Computed values

Fe7Co (space group Cmmm) / MACE-MPA-0 (machine-learned potential) / volume: 11.8 Å³/atom
hexagonal ReSTe (space group P-6m2), external pressure of 6 GPa / PBE / net magnetic moment μ: 0.09 μB/atom